Simulation summary

silicon vacancy near the interface between SiO2 and Si(001) in model 3, 4.8 Å into Si from interface 2, 4-fold Si-coordinated site by TASK (remark: one site in one model; a nearby site is lower; a lower state of another sort isn't counted; the defect moves or rebonds away from this site; the same calculation in HSE06 missed its lab check) => transition level above valence band of Si (0/-1) 0.27 eV